Task: estimate the r²SCAN result for B5 Cr2 Ir3 (space group Imm2).
Answer: D(EF) with spin-orbit interaction 0.33 per eV per atom and cohesive energy Ec including the spin-orbit interaction 5.99 eV/atom

Q: What does r2SCAN+rVV10 give for Ni3CoTe8 (space group C2/m)?
A: The D(EF) with spin-orbit interaction is 0.43 per eV per atom.

Q: What does r²SCAN give for Hf1 Pt1 Rh1 Sc1 (space group F4̄3m)?
A: The D(EF) with spin-orbit interaction is 0.69 per eV per atom and the cohesive energy Ec including the spin-orbit interaction is 6.16 eV/atom.

Task: estimate the r²SCAN result for BaPt2In2 (space group P4/nmm).
Answer: D(EF) with spin-orbit interaction 0.54 per eV per atom

Task: estimate the r²SCAN result for Ru1 Ta2 V1 (space group Fm3̄m).
Answer: D(EF) with spin-orbit interaction 0.52 per eV per atom and cohesive energy Ec including the spin-orbit interaction 6.77 eV/atom

Task: estimate the r²SCAN result for Ta4NiGe (space group P4/mcc).
Answer: D(EF) with spin-orbit interaction 0.60 per eV per atom

Q: What does r²SCAN give for Ca1 Na3 Pu2 S6 (space group C2/m)?
A: The D(EF) with spin-orbit interaction is 0.53 per eV per atom.

Q: What does r²SCAN give for Ag2 Cu1 S6 Te2 (space group C2/m)?
A: The D(EF) with spin-orbit interaction is 0.30 per eV per atom.

Task: estimate the r²SCAN result for Ca1 Rh2 Sn1 (space group Fm3̄m).
Answer: D(EF) with spin-orbit interaction 0.28 per eV per atom

Q: What does r²SCAN give for Fe2 S3 Sb1 (space group Pm)?
A: The D(EF) with spin-orbit interaction is 0.22 per eV per atom.

Task: estimate the r²SCAN result for Hf2 Ni9 Sb1 (space group P4/mmm).
Answer: D(EF) with spin-orbit interaction 0.33 per eV per atom

Q: What does r²SCAN give for Fe1 O1 S1 Sn1 (space group P4/nmm)?
A: The D(EF) with spin-orbit interaction is 0.24 per eV per atom.

Q: What does r²SCAN give for Cu1 Ir2 Ni3 (space group Fddd)?
A: The D(EF) with spin-orbit interaction is 0.98 per eV per atom and the cohesive energy Ec including the spin-orbit interaction is 5.03 eV/atom.

Task: estimate the r²SCAN result for Ag1 Ca2 Pt4 Si3 (space group P4̄m2).
Answer: D(EF) with spin-orbit interaction 0.50 per eV per atom

Q: What does r²SCAN give for Al5 Au1 Ru4 (space group P4/mmm)?
A: The D(EF) with spin-orbit interaction is 0.56 per eV per atom.

Task: estimate the r²SCAN result for Ca2 Ga3 Pt4 Zr1 (space group P4̄m2).
Answer: D(EF) with spin-orbit interaction 0.50 per eV per atom

Task: estimate the r²SCAN result for Au3 Pd2 Sr3 (space group Cmcm).
Answer: D(EF) with spin-orbit interaction 0.35 per eV per atom

Q: What does r²SCAN give for Pt1 Zn8 (space group I4/mmm)?
A: The D(EF) with spin-orbit interaction is 0.23 per eV per atom and the cohesive energy Ec including the spin-orbit interaction is 2.03 eV/atom.

Q: What does r²SCAN give for B4 Nb3 W1 (space group Pm)?
A: The D(EF) with spin-orbit interaction is 0.28 per eV per atom and the cohesive energy Ec including the spin-orbit interaction is 7.17 eV/atom.

Task: estimate the r²SCAN result for Mn1 Pt1 Ti2 (space group P4/mmm).
Answer: D(EF) with spin-orbit interaction 0.56 per eV per atom and cohesive energy Ec including the spin-orbit interaction 5.02 eV/atom

Q: What does r²SCAN give for Ba1 Tl4 (space group C2/m)?
A: The D(EF) with spin-orbit interaction is 0.33 per eV per atom.

Task: estimate the r2SCAN+rVV10 result for Au3 Ba2 Ga1 Sb4 (space group P4̄m2).
Answer: D(EF) with spin-orbit interaction 0.28 per eV per atom

Task: estimate the r2SCAN+rVV10 result for As5 Au1 La6 (space group C2/m).
Answer: D(EF) with spin-orbit interaction 0.43 per eV per atom

Task: estimate the r²SCAN result for Rh9Ir2Pt (space group P4/mmm).
Answer: D(EF) with spin-orbit interaction 1.18 per eV per atom and cohesive energy Ec including the spin-orbit interaction 5.46 eV/atom